Crystal, Space group, System, Functional, Remark, Result
K2Li3I5, C2/m, +3.6% shear strain between [001] and [010], r²SCAN+D3(BJ), -, energy relative to the unstrained cell 1.156 meV/atom; shear stress 0.306 GPa
PtSnTiS₆, "R3, rhombohedral", biaxially strained by +2.4% in the (0001) plane, LDA, "doubtful: the cells may differ in a second way, such as a distortion that only some of them made, so their differences needn't come from the stated change", energy relative to the unstrained cell 8.022 meV/atom
HfSSe, "P3m1, trigonal", biaxially strained by -2.4% in the (0001) plane, r²SCAN+D3(BJ), -, "energy relative to the unstrained cell 14.62 meV/atom; mean in-plane stress, positive in tension -4.276 GPa"
MgSn₃O₄, "Amm2, orthorhombic", applied [010]–[100] shear of +1.5%, optB88-vdW, -, energy relative to the unstrained cell 1.027 meV/atom; shear stress 1.217 GPa
Ga2PbBr6, R3, -4.5% biaxial strain in the (0001) plane, SevenNet-0+D3(BJ) (machine-learned potential), -, "energy relative to the unstrained cell 13.93 meV/atom; mean in-plane stress, positive in tension -1.718 GPa"
BiScO₃, "Cc, monoclinic", biaxially strained by +1.5% in the (100) plane, r2SCAN, -, "energy relative to the unstrained cell 3.653 meV/atom; mean in-plane stress, positive in tension 2.770 GPa"
tetragonal platinum(II) sulfide, -, applied [110]–[001] shear of +1.5%, GFN1-xTB (tight binding), doubtful: it relaxed to a cell whose proportions differ from the given one's by over 8%, energy relative to the unstrained cell 0.232 meV/atom; shear stress 0.260 GPa
SnKFI₂, "P2₁/m, monoclinic", biaxially strained by -1.5% in the (001) plane, r²SCAN+D3(BJ), -, "energy relative to the unstrained cell 1.455 meV/atom; mean in-plane stress, positive in tension -0.502 GPa"
Ge₅SSeTe₃, "Cm, monoclinic", biaxially strained by -2% in the (001) plane, LDA, -, "energy relative to the unstrained cell 4.939 meV/atom; mean in-plane stress, positive in tension -1.695 GPa"
Mg3ZnO4, Pmmm, -2% uniaxial strain along [010], PBEsol, -, "energy relative to the unstrained cell 3.069 meV/atom; uniaxial stress, positive in tension -5.035 GPa"
Bi₂Mg₂Ca, "P3̄m1, trigonal", biaxially strained by -1.5% in the (0001) plane, PET-OMAD-S (machine-learned potential), -, "energy relative to the unstrained cell 3.439 meV/atom; mean in-plane stress, positive in tension -1.318 GPa"
Tl₂NaKI₄, "P2/m, monoclinic", "+3% strain along [100], no Poisson relaxation", LDA, -, "energy relative to the unstrained cell 2.957 meV/atom; uniaxial stress, positive in tension 0.814 GPa"
HfZrSnS6, Cm, -1% biaxial strain in the (001) plane, PET-MAD-S 1.6+D3(BJ) (machine-learned potential), -, "energy relative to the unstrained cell 2.307 meV/atom; mean in-plane stress, positive in tension -1.600 GPa"
ceria (CeO₂), -, biaxially strained by +1.5% in the (111) plane, optPBE-vdW, -, "energy relative to the unstrained cell 3.558 meV/atom; mean in-plane stress, positive in tension 2.947 GPa"
FeV₃Nb₂, "R3̄m, rhombohedral", biaxially strained by +3% in the (0001) plane, HSE06, -, "energy relative to the unstrained cell 22.12 meV/atom; mean in-plane stress, positive in tension 8.107 GPa"
Al₃GaBP₅, "R3m, rhombohedral", biaxially strained by -1% in the (0001) plane, PET-OMat-S+D3(BJ) (machine-learned potential), -, "energy relative to the unstrained cell 2.317 meV/atom; mean in-plane stress, positive in tension -2.022 GPa"